DFT results

Q: What does transition-state theory on r²SCAN+rVV10 give for the reaction [C6H6N]* + Hf(NMe2)4 → NMe2* + [C6H6N]Hf(NMe2)3 (Hf(NMe2)4 = tetrakis(dimethylamido)hafnium) at a full inhibitor layer of aniline (bound by aniline + OH* → C6H6N* + H2O; 4.9 per nm²), less one molecule per cell, on hydroxyl-covered wurtzite ZnO(0001) (bridging OH coverage 5.6 nm⁻²) (1.44 nm² cell, gas at 10 Pa) (remark: not checked against measurements; a higher saddle may lie on the way; a surface atom is drawn up, over an unknown barrier; no saddle was found; the polar slab has an unscreened field; the products lie above the transition state; with estimated vibrations)?
A: The log10 of the reaction probability per surface collision at 250 °C is -31.8.

Task: estimate the r²SCAN+rVV10 result for (ethylcyclopentadienyl)(pyrrolyl)ruthenium adsorbed on a full inhibitor layer of butanethiol (bound by BuSH → C4H9S* + ½ H2; 6.1 per nm²) on bare Cu(111) surface (1.48 nm² cell) (remark: not checked against measurements).
Answer: molecular adsorption energy (negative if bound) -0.39 eV

Task: estimate the rev-vdW-DF2//r²SCAN+rVV10 result for tetrakis(dimethylamido)hafnium adsorbed on a full inhibitor layer of (tert-butyl)(dimethylamino)dimethylsilane (bound by SiMe2(tBu)(NMe2) → SiC8H20N* + ½ H2; 2.0 per nm²), less one molecule per cell, on bare W(110) (1.48 nm² cell) (remark: not checked against measurements).
Answer: molecular adsorption energy (negative if bound) -0.71 eV

Task: estimate the transition-state theory on r²SCAN+rVV10 result for the reaction O-H* + HfCl4 → O-HfCl3* + HCl at a full inhibitor layer of isopropanol (bound by iPrOH + OH* → C3H7O* + H2O; 5.0 per nm²) on a-HfO₂ with an OH site density of 6.7 sites/nm² (1.19 nm² cell, gas at 10 Pa) (remark: not checked against measurements; from a constrained structure, not a true saddle; one patch of a glass that a learned potential made; with estimated vibrations).
Answer: lg(A/s⁻¹) for the forward reaction of the adsorbed reactant, T = 250 °C 11.4 and log10 of the surface reaction rate constant relative to the adsorbed state, k in s⁻¹, T = 250 °C -9.5

Task: estimate the transition-state theory on r²SCAN+rVV10 result for the reaction MoCl5 → MoCl4* + Cl* at a full inhibitor layer of butylphosphonic acid (bound by BuPO3H2 → PC4H10O3* + ½ H2; 5.2 per nm²), less one molecule per cell, on bare cubic TaN(100), distorted (1.54 nm² cell, gas at 10 Pa) (remark: not checked against measurements; each molecule is taken to wait as the bound ion; from a constrained structure, not a true saddle; the adsorbed precursor is ionized, so this holds only at about one per cell; the ideal slab's distortion is peculiar to this cell; the reference layer relaxed to a lower form; the top may be a constrained point on the way into the layer; with estimated vibrations).
Answer: Arrhenius parameter Ea for the rate constant from the adsorbed state at 400 °C 0.67 eV, lg(A/s⁻¹) for the forward reaction of the adsorbed reactant, T = 400 °C 10.4, log10 of the surface reaction rate constant relative to the adsorbed state, k in s⁻¹, T = 400 °C 5.4 and base-10 logarithm of the per-site forward rate in s⁻¹ at 400 °C, assuming no reverse reaction 4.1

Q: What does optB88-vdW//r²SCAN+rVV10 give for the reaction RuO4 → RuO3* + O* at a full inhibitor layer of methanesulfonic acid (bound by MeSO3H → CH3SO3* + ½ H2; 5.6 per nm²) on pristine TiN(100) (1.78 nm² cell) (remark: not checked against measurements; from a constrained structure, not a true saddle; its electronic state is in doubt; the adsorbed precursor is ionized, so this holds only at about one per cell)?
A: The ΔE‡ (from the adsorbed state) is 4.32 eV.

Task: estimate the rev-vdW-DF2//r²SCAN+rVV10 result for the reaction MoO2Cl2 → MoO2Cl* + Cl* (opening one of the surface's Si-Ge bonds) on Si₀.₅Ge₀.₅(100) with Si-OH and Ge-H on every dimer, zigzagging between the two sides of the row (1.22 nm² cell) (remark: r2SCAN+rVV10 missed its lab check on barriers; a lower, reacted state exists; one random arrangement of the alloy; other bonds change too).
Answer: ΔE‡ (from the adsorbed state) 0.69 eV

Q: What does r²SCAN+rVV10 give for the reaction HfCpCl3 → HfCl3* + C5H5* (HfCpCl3 = trichloro(cyclopentadienyl)hafnium) on bare Co(0001) surface (0.84 nm² cell) (remark: not checked against measurements)?
A: The reaction energy to the adsorbed products, relative to the separated reactants is -2.32 eV.

Q: What does transition-state theory on HSE06-D3(BJ)//r²SCAN+rVV10 give for the reaction [C6H5O]* + MoCl5 → Cl* + [C6H5O]MoCl4 at a full inhibitor layer of phenol (bound by phenol → C6H5O* + H*; 1.7 per nm²) on non-crystalline Si₃N₄ with 4.3 surface NH₂ and 4.3 surface NH per square nanometer (1.16 nm² cell, gas at 10 Pa) (remark: not checked against measurements; from a constrained structure, not a true saddle; its edge-sharing tetrahedra may be unusually reactive; its electronic state is in doubt; one patch of a glass that a learned potential made; the slab has a lower form; with estimated vibrations)?
A: The log10 of the site-normalised net rate (s⁻¹) at 250 °C, parallel reactions not considered is -8.3, the log10 of the site-normalised net rate (s⁻¹) at 400 °C, parallel reactions not considered is -5.8 and the log10 of the site-normalised net rate (s⁻¹) at 550 °C, parallel reactions not considered is -5.1.

Q: What does transition-state theory on rev-vdW-DF2//r²SCAN+rVV10 give for the reaction Ru(Et-chd)* + H2 → RuH(Et-chd·H)* on amorphous Ta2O5 with 4.7 OH per nm², carrying the product of Ru(PhEt)(Et-chd) → RuC8H12* + C8H10* (and then C8H10 leaves to the gas) (1.27 nm² cell, gas at 10 Pa) (remark: not checked against measurements; a barrierless path may exist; a lower path may exist; includes a rearrangement of the surface; one patch of a glass that a learned potential made; the path runs on past a lower product; the precursor's own reaction is doubtful; the product can fall back, so it assumes a further step that takes 1 s; the slab has a lower form; with estimated vibrations)?
A: The log10 of the site-normalised net rate (s⁻¹) at 150 °C, parallel reactions not considered is -18.7, the log10 of the site-normalised net rate (s⁻¹) at 250 °C, parallel reactions not considered is -17.3, the log10 of the site-normalised net rate (s⁻¹) at 350 °C, parallel reactions not considered is -16.4 and the log10 of the site-normalised net rate (s⁻¹) at 450 °C, parallel reactions not considered is -15.7.

Q: What does optB88-vdW//r²SCAN+rVV10 give for the reaction O-H* + Co(iPr-amd)2 → O-Co(iPr-amd)* + HiPr-amd (Co(iPr-amd)2 = bis(N,N'-diisopropylacetamidinato)cobalt) on a-SiO₂ with an OH site density of 4.1 sites/nm² (1.45 nm² cell) (remark: r2SCAN+rVV10 missed its lab check on barriers; from a constrained structure, not a true saddle; one patch of a glass that a learned potential made; the slab has a lower form)?
A: The ΔE‡ (from the adsorbed state) is 0.63 eV and the transition-state energy referenced to the reactants at infinite separation is -1.24 eV.

Task: estimate the r²SCAN+rVV10 result for the reaction Mo(PhEt)(PhEt·H)* + H2 → Mo(PhEt·H)(H2)* + PhEt (with the co-reactant's H-H bond parted) on amorphous TiO₂ at 4.1 OH·nm⁻² bearing the O-Mo(PhEt)(PhEt·H)* species left when Mo(PhEt)2 reacts with O-H* and the H goes onto one ethylbenzene ring (1.46 nm² cell) (remark: not checked against measurements; one patch of a glass that a learned potential made; the precursor's own reaction is doubtful).
Answer: overall energy change of reaction from isolated reactants to isolated products 0.97 eV

Task: estimate the transition-state theory on optB88-vdW//r²SCAN+rVV10 result for the reaction [C6H6N]* + Ru(EtCp)2 → EtCp* + [C6H6N]Ru(EtCp) (Ru(EtCp)2 = bis(ethylcyclopentadienyl)ruthenium) at a full inhibitor layer of aniline (bound by aniline + OH* → C6H6N* + H2O; 2.7 per nm²) on amorphous MoO₃ with 4.1 OH/nm² (model of the native oxide on Mo) (1.46 nm² cell, gas at 10 Pa) (remark: not checked against measurements; a structure isn't fully relaxed; from a constrained structure, not a true saddle; one patch of a glass that a learned potential made; with estimated vibrations).
Answer: log10 of the surface reaction rate constant relative to the adsorbed state, k in s⁻¹, T = 250 °C -7.6

Task: estimate the r²SCAN+rVV10 result for the reaction Ru(dmbd)(CO)3 → Ru(dmbd)(CO)2* + CO (Ru(dmbd)(CO)3 = tricarbonyl(2,3-dimethylbutadiene)ruthenium) on amorphous Si₂N₂O (1.7 NH₂/nm², 3.4 OH/nm², 3.4 NH/nm²) (1.18 nm² cell) (remark: one patch of a glass that a learned potential made; the slab has a lower form).
Answer: partial charge of the reacting O atom at the transition state from Bader analysis -1.46 e, partial charge of the reacting Ru atom at the transition state from Bader analysis 0.86 e and partial charge of the reacting C atom at the transition state from Bader analysis 1.05 e

Task: estimate the transition-state theory on optB88-vdW//r²SCAN+rVV10 result for the reaction C3H4F3S* → C3H4F3* + S* at a full inhibitor layer of CF3C2H4SH (bound by CF3C2H4SH → C3H4SF3* + ½ H2; 5.7 per nm²) on bare Ru(0001) surface (1.57 nm² cell) (remark: r2SCAN+rVV10 missed its lab check on layers' densities and losses; the loss may only thin the layer; the product can fall back, so it assumes a further step that takes 1 s; the products may lie far above their lowest places; with estimated vibrations).
Answer: log10 of the site-normalised net rate (s⁻¹) at 150 °C, parallel reactions not considered -3.3, log10 of the site-normalised net rate (s⁻¹) at 250 °C, parallel reactions not considered -2.7, log10 of the site-normalised net rate (s⁻¹) at 350 °C, parallel reactions not considered -2.3 and log10 of the site-normalised net rate (s⁻¹) at 450 °C, parallel reactions not considered -2.1

Task: estimate the RPBE//r²SCAN+rVV10 result for the reaction Ru(chd)(CO)3 → Ru(chd)(CO)2* + CO (Ru(chd)(CO)3 = tricarbonyl(1,3-cyclohexadiene)ruthenium) on disordered RuO₂ adlayer on Ru(0001) with surface OH coverage of 3.8 per nm² (model of native RuOx on Ru) (1.57 nm² cell) (remark: not checked against measurements; its electronic state is in doubt; one patch of a glass that a learned potential made; other bonds change too).
Answer: reaction energy to the adsorbed products, relative to the separated reactants 1.40 eV, overall energy change of reaction from isolated reactants to isolated products 1.37 eV and energy cost of desorbing the volatile by-product -0.03 eV

Task: estimate the r²SCAN+rVV10 result for HfCl4 adsorbed on a full inhibitor layer of (dimethylamino)trimethylsilane (bound by SiMe3(NMe2) → SiC5H14N* + ½ H2; 2.0 per nm²), less one molecule per cell, on bare Rh(111) surface (0.99 nm² cell) (remark: not checked against measurements; r2SCAN+rVV10's magnetism here may be an artefact).
Answer: molecular adsorption energy (negative if bound) -2.47 eV

Q: What does r²SCAN+rVV10 give for the reaction F* + HfCl4 → Cl* + HfFCl3 at a full inhibitor layer of aniline (bound by aniline → aniline*; 0.9 per nm²) on amorphous Al₂O₃ slab terminated by 7.2 F per nm² (1.11 nm² cell) (remark: not checked against measurements; in the adsorbed product the ligand only bridges to the surface; one patch of a glass that a learned potential made; the slab has a lower form)?
A: The reaction energy to the adsorbed products, relative to the separated reactants is -1.42 eV.

Task: estimate the transition-state theory on rev-vdW-DF2//r²SCAN+rVV10 result for the reaction MoF6 → MoF4* + F* + F* at a full inhibitor layer of aniline (bound by aniline → C6H6N* + ½ H2; 2.6 per nm²), less one molecule per cell, on bare Mo(110) surface (1.54 nm² cell, gas at 10 Pa) (remark: not checked against measurements; from a constrained structure, not a true saddle; with estimated vibrations).
Answer: log10(k_rev/s⁻¹) at 400 °C 13.1 and log10 of the reaction probability per surface collision at 400 °C 0.0

Task: estimate the transition-state theory on rev-vdW-DF2//r²SCAN+rVV10 result for the reaction Mo(PhEt)2 → Mo(PhEt)* + PhEt (Mo(PhEt)2 = bis(ethylbenzene)molybdenum) on AlN(0001) slab in which three of every four top aluminum atoms carry NH₂ and the fourth carries NH₃ (1.00 nm² cell, gas at 10 Pa) (remark: this method missed its lab check on sticking probabilities; a higher saddle may lie on the way; a lower path may exist; a structure isn't fully relaxed; an unconfirmed saddle; from a constrained structure, not a true saddle; the polar slab has an unscreened field).
Answer: log10 of the reaction probability per surface collision at 250 °C -15.9

Task: estimate the r²SCAN+rVV10 result for the reaction Si-H* + MoF6 → Si-F* + MoHF5 on SiC (4H polytype, (0001) surface, one H bound to each top Si) (0.98 nm² cell) (remark: this method missed its lab check on barriers; an electron probably moves on adsorption; on the hexagonally stacked one of this polytype's two terraces).
Answer: ΔE‡ (from the adsorbed state) 1.29 eV

Q: What does rev-vdW-DF2//r²SCAN+rVV10 give for the reaction N-H* + RuCp2 → N-Ru(C5H5)* + CpH (RuCp2 = bis(cyclopentadienyl)ruthenium) on (NH₂ + H)/Si(100)-(2×1) (1 NH₂ and 1 H per dimer, all NH₂ on the same side of the row) (1.18 nm² cell) (remark: not checked against measurements)?
A: The reaction energy to the adsorbed products, relative to the separated reactants is 1.02 eV, the overall energy change of reaction from isolated reactants to isolated products is 2.40 eV, the net reaction energy with reactants and products at infinite separation and the surface annealed is 1.48 eV and the energy cost of desorbing the volatile by-product is 1.39 eV.